First-principles data

compound & space group & system & method & remark & result \\
\hline
unmodified RuO$_2$ (110) surface & - & ordered monolayer of the carboxylic acid C7H6O2 (R-COOH → RCOO* + H*, R = phenyl, H* on a surface anion) & r2SCAN+rVV10 on rev-vdW-DF2 geometries & not checked against measurements; r2SCAN+rVV10's magnetism here may be an artefact; a small difference, which magnifies errors; at one density or more, not every molecule is bonded to the surface; at one density or more, protons moved, so the layer isn't quite the equation's product; at one density or more, without spin, though the layer may be magnetic & differential reaction energy per molecule from 3.40 to 5.10 molecules/nm² (negative = favorable) -1.3 eV \\
amorphous In-Ga mixed oxide with a molar In-to-Ga ratio of 1:5 & - & Ga atom (bonded to 4 O; to 5 O without the defect; 3.94 Å from the defect) at interstitial H (charge -1; as a hydroxyl; nearest metals Ga at 2.6 Å, In at 2.7 Å, Ga at 2.8 Å, Ga at 2.9 Å and Ga at 3.2 Å) & HSE06 on r2SCAN geometries & such values missed their lab check; a learned potential made the glass; metals trap two of the electrons, and in HSE06 such forms are almost never as stable as charge +1; includes a lasting rearrangement of the glass & ⁷¹Ga quadrupolar coupling constant C_Q -33.0 MHz \\
a single W adatom on monolayer 1T-PtS2 & - & - & DFT-PBEsol & the same calculation in r2SCAN+rVV10 missed its lab check on barriers; the adatom is metastable, as it's lower once it enters or rearranges the surface; it may sink or react before it hops; assumes that the spin changes freely along the path & lowest-barrier direction's hop activation energy 1.276 eV \\
α-cristobalite SiO2(101) with 4.9 single silanols per nm² & - & band of the Si-O stretch of OH bonded to Si (the higher in wavenumber of 2 such; one mode per cell) at the reacting site after the step O-SiMe3* + SiH(NMe2)3 → O-SiH(NMe2)2* + SiMe3(NMe2) (earlier: SiMe3(NMe2) binds at O-H and loses NMe2 as HNMe2), 1.6 nm² cell & r2SCAN+rVV10 & the product may have lower forms & bond length averaged over the stretching bonds 1.610 Å; longitudinal interatomic force constant (Cartesian IFC) of the bond 27.9 eV/Å² \\
a-HfO$_2$/a-InGaZn$_4$O$_7$ stack & - & In atom (bonded to 1 H at 1.80 Å and 4 O at 2.11 to 2.17 Å; bonded to the added H; 1.8 Å into the amorphous InGaZn4O7 from the interface) at an O vacancy with added 2 H (charge +2; 1.4 Å into the amorphous InGaZn4O7 from the interface) in a stack & DFT-HSE06 & one small model of the interface; includes a wider rearrangement of the stack; atoms move off their sites & indium partial atomic charge (IAO scheme, ground state) 0.85 e \\
amorphous In-Ga mixed oxide with a molar In-to-Ga ratio of 1:2 & - & O atom (bonded to 1 In and 2 Ga; 2.79 Å from the defect) at an O vacancy holding one H (charge -1; as H on metal; the missing O was bonded to 2 In and 1 Ga; nearest metals Ga at 1.6 Å, In at 2.4 Å, In at 2.5 Å, Ga at 3.2 Å and Ga at 3.4 Å) & DFT-r2SCAN & not checked against measurements; a learned potential made the glass; metals trap two of the electrons, and in HSE06 such forms are almost never as stable as charge +1; includes a lasting rearrangement of the glass; without the cell's charged background, about 0.2 eV higher per unit of positive charge; with the core hole its sign may differ & initial-state chemical shift of the O 1s binding energy from its mean in the defect-free film 0.10 eV; initial-state O 1s core-level shift (CLS) from the same atom's binding energy in the pristine structure 0.33 eV \\
reaction Si(OH)F$_2$-OSi(OH)$_3$ + HF + H$_3$PO$_4$ (aq, Si-O cleavage, SiO$_2$ cluster model) & - & extra explicit H2O: 3, etchant: 1 mol/L, preassociated, mechanism: associative & ωB97M-V/SMD//B3LYP-D4 & this method missed its lab check & gas-phase electronic energy term in the Gibbs free energy barrier ΔG‡ at 25 °C -80.5 kJ mol⁻¹; implicit solvation contribution to the free energy barrier at 25 °C 37.4 kJ mol⁻¹; zero-point energy contribution to the Gibbs free energy of activation at 25 °C 16.9 kJ mol⁻¹; ΔH$_{therm}$ contribution to ΔG‡(25 °C) -5.5 kJ mol⁻¹; entropic contribution (−TΔS‡) to the Gibbs free energy of activation at 25 °C 69.1 kJ mol⁻¹ \\
MoP & P-6m2 & Au migration by the vacancy mechanism, on Mo's site, paired with a vacancy of Mo, rich limits set by the pure elements or spontaneous vacancies, ignoring other compounds & DFT-r2SCAN & this method missed its lab check; a structure wasn't relaxed in its final electronic state; a saddle isn't fully relaxed; diffusion in real samples may be far faster & E$_a$ for diffusion, equilibrium c$_v$, Mo-rich 5.78 eV; E$_a$ for diffusion, equilibrium c$_v$, P-rich 4.37 eV \\
ZrSiO$_4$ & I4$_1$/amd, no. 141 & La$_{\mathrm{Zr}}$-N$_{\mathrm{O}}$ pair, ground-state structure at each charge state q & DFT-r2SCAN & the spin is unsure; the supercell may bias an open shell's anisotropy; not checked against measurements & lowest principal elastic dipole moment at charge 0 (positive sign: defect expands the lattice) 25.1 eV; intermediate eigenvalue of the elastic dipole tensor in charge state 0 (positive for lattice expansion) 26.7 eV; P$_1$ in the 0 charge state (elastic dipole principal values ordered P$_1$ ≥ P$_2$ ≥ P$_3$, positive for dilatation of the crystal) 30.5 eV \\
unsupported (010) nanosheet comprising 6 cationic layers of orthorhombic Pca21-ZrO$_2$ & - & polar axis c, 2×1 cell, bare, doped with 1 La for Zr and 1 interstitial H per 54 Å² cell, dopants in the middle layers & PBEsol on r2SCAN+rVV10 geometries & not checked against measurements; the doped film is only metastable & energy of solution of hexagonal La$_2$O$_3$ with uptake of H$_2$O and formation of monoclinic ZrO$_2$ -0.452 eV per La; absolute difference in vacuum-level step between the doped and undoped films 0.52 eV \\
the reaction (EtCp)* → cyclo[C(CHCH3)CHCHCHCH]* + H* on Al-terminated Ni2Al3(10-11) & - & - & RPBE//rev-vdW-DF2 & - & activation energy from the adsorbed reactant 1.13 eV \\
a-InGaZnO$_4$ (low density, 5.24 g/cc) & - & O atom (bonded to 1 In, 1 Ga and 1 Zn; 2.60 Å from the defect) at an O vacancy with one H 2.4 Å away (charge -1; as H on metal; the missing O was bonded to 1 Ga and 2 Zn; the metals nearest to the vacant site are Zn at 1.5 Å, Ga at 1.6 Å, Zn at 1.6 Å, Zn at 3.5 Å and Ga at 3.6 Å) & HSE06 on r2SCAN geometries & such values missed their lab check; a learned potential made the glass; metals trap two of the electrons, and in HSE06 such forms are almost never as stable as charge +1 & ¹⁷O C_Q 5.21 MHz \\